The reaction MoCl4* → MoCl3* + Cl* (further dissociation; following MoCl5 → MoCl4* + Cl*; the grafted Mo is bonded to four Al of the surface) on clean Al(111) (in-plane supercell area 1.10 nm²) was studied in rev-vdW-DF2//r2SCAN+rVV10 (remark: not checked against measurements), where its reaction energy into the product at the optimal site identified equals -0.49 eV.